Computed values

Crystal & Space group & Case & Functional & Theoretical energy gap [eV] \\
\hline
BaB2GeO6 & R-3, No. 148 & -0.75% [0001] uniaxial strain & LDA & 4.1 \\
MgCdV2O7 & C2, No. 5 & - & HSE06 & 4.2 \\
Y2NiZnC & P4/mmm, No. 123 & - & HSE06 & 0.0 \\
ZnGa2S4 & P-42m, No. 111 & - & LDA & 2.0 \\
CsBe4P3 & P4/mmm & - & WC & 0.7 \\
Na2PbGeS4 & I-42m & - & PBEsol & 2.3 \\
CsK2RbAu2P2 & Pm, No. 6 & - & r²SCAN+SOC & 1.1 \\
AgInSn2 & P4/mmm, No. 123 & under +4.5% shear between [100] and [001] & TM & 0.0 \\
Fe2Co & I4/mmm & at 16 GPa & HSE06 & 0.0 \\
NaLi4NBr2 & R-3m, No. 166 & - & PBEsol & 1.4 \\
NbZr3C2N2 & Cmmm & - & PBEsol+DMFT & 0.0 \\
Ca3Y2LuRh6 & Cmmm, No. 65 & - & BEEF-vdW & 0.0 \\